Simulation summary

Sn replacing Ga, plus added H, near the interface of an amorphous Al2O3 layer on amorphous InGaZnO4, 6.9 angstroms inside the InGaZnO4 (amorphous) from interface 1 by r²SCAN (remark: one site in one model; includes a wider rearrangement of the stack; not checked against measurements) → binding energy versus interstitial H 4.7 Å into amorphous InGaZnO4, positive if bound, p-type limit with EF at the a-InGaZnO4 VBM 0.11 eV, binding energy of H relative to interstitial H at 4.7 Å into the amorphous InGaZnO4, positive for bound, EF at the a-InGaZnO4 midgap 0.11 eV, Eb (positive if bound) vs. interstitial H 4.7 Å into amorphous InGaZnO4, EF at the conduction band minimum of amorphous InGaZnO4 0.11 eV